Simulation summary

Q: What does HSE06 give for oxygen vacancy near the a-La$_{2}$O$_{3}$/a-HfO$_{2}$ interface (0.5 Å into the amorphous La2O3 from interface 1, total charge 0, reaction: the O vacancy + H2 → 2 H on its cations) (remark: one path at one site in one model; the start was held apart, and is no minimum; the H2 is bound to the site; not checked against measurements)?
A: The energy of the initial state relative to the neutral site alone and H2 in the gas is 0.29 eV.